Computed values

compound  space group  system  theory  remark  result
Ge(100)-(2×1), with one OH and one H on each dimer, and every OH on the same side of the row, after replacing 1.6 OH per nm² by F  -  1.28 nm² cell  r²SCAN+rVV10  -  mean Bader charge (added F bonded to 1 Ge) -0.72 e; mean F-Ge bond length (added F bonded to 1 Ge) 1.759 Å
GaSb (F-43m) at a substitutional Zn doping level of 5.5×10²⁰ cm⁻³ (Ga-site dopant fraction x = 3.12%)  -  neutral dopants in a periodic supercell, lattice constants fixed at the undoped r2SCAN+rVV10 values, without SOC  r2SCAN  not checked against measurements  shift of the valence band edge on doping (aligned at the host's cores) 0.066 eV; spectral weight kept by the valence band edge 99 %; share of the valence band edge on Zn 1.1 %; shift of the conduction band edge on doping (aligned at the host's cores) 0.068 eV; spectral weight kept by the conduction band edge 98 %; share of the conduction band edge on Zn 0.4 %
reaction of [Fe(CN)(H2O)5]²⁺ with CN⁻ in water to give [Fe(CN)2(H2O)4]⁺ and H2O  -  ligand, in any protonation state: cyanide  ωB97M-V/SMD//B3LYP-D4 with 12 explicit outer waters  this method missed its lab check; the method's mean absolute error on like measurements is 2.5 log units; a structure keeps a stray imaginary mode  log10 of the binding constant at 25 °C 4.9; standard Gibbs energy of reaction at 25 °C -27.9 kJ/mol
β-Si3N4(0001) (Cl: 6.0 nm⁻², NH: 6.0 nm⁻²)  -  etch step (*N)2(*NH)SiCl + HF(g) + HF(g) → (*N)2SiClF + *NH2 + HF(g) (HF breaking the Si-N back bond (to *NH), with a second HF as the proton's relay), simulation cell of 1.50 nm²  HSE06-D3(BJ)//r²SCAN+rVV10  one edge is a state of the slab's back  computed gap of the thin slab with its surface states (before the step) 4.97 eV; highest occupied level of the slab (before the step, relative to vacuum) -7.07 eV; lowest unoccupied level of the slab (before the step, relative to vacuum) -2.10 eV
Sc  P6_3/mmc  (01-12) facet, Sc atom 0.50 Å beneath the top atom of a relaxed 1×1 slab, 15.4 Å thick, cleaved across a 1.29 Å interlayer gap  r2SCAN  a lower, probably false magnetic state was set aside  outward displacement from the bulk site -0.05 Å; lateral displacement from the bulk site 0.03 Å; shortest Sc-Sc distance 3.14 Å
clean rhenium (0001) surface  -  ordered monolayer of the thiol C6H6S (R-SH → RS* + ½ H2, R = phenyl), packing density 3.81 molecules/nm², 2 per supercell  optB88-vdW on rev-vdW-DF2 geometries  not checked against measurements; a ring has leant over, and binds through its carbons  reaction energy per molecule (from the uncoated surface and the gas, negative if favourable) -2.37 eV
homogeneous gas-phase protolytic reaction between BHBr2 and H2 producing BH2Br and HBr  -  -  transition-state theory with Eckart tunneling on PW6B95-D3(BJ)//ωB97X-D3(BJ)  the same calculation in ωB97M-V missed its lab check on rates  log10 of the rate constant in cm³ molecule⁻¹ s⁻¹ (100 °C, high-pressure limit) -27.9; log10 of the rate constant in cm³ molecule⁻¹ s⁻¹ (200 °C, high-pressure limit) -24.5; log10 of the rate constant in cm³ molecule⁻¹ s⁻¹ (300 °C, high-pressure limit) -22.2; log10 of the rate constant in cm³ molecule⁻¹ s⁻¹ (400 °C, high-pressure limit) -20.6
InGaZnO4 (amorphous, low density, 5.24 g/cm³)  -  In atom (with a share of the trapped electrons; neighbours O at 2.14, 2.14, 2.14 and 2.61 Å; nearest metal In at 2.86 Å; 1.62 Å from the defect) at an O vacancy with one H 2.6 Å away (charge -1; as H on metal; the missing O was bonded to 2 In and 2 Zn; the metals nearest to the vacant site are In at 1.6 Å, In at 2.0 Å, Zn at 2.2 Å, Zn at 2.3 Å and Ga at 3.4 Å)  LAK ΔSCF on r²SCAN geometries  not checked against measurements; a learned potential made the glass; metals trap two of the electrons, and in HSE06 such forms are almost never as stable as charge +1; without the cell's charged background, about 0.2 eV higher per unit of positive charge  core-level In 3d binding-energy shift (relative to its element's mean in the defect-free film) -0.79 eV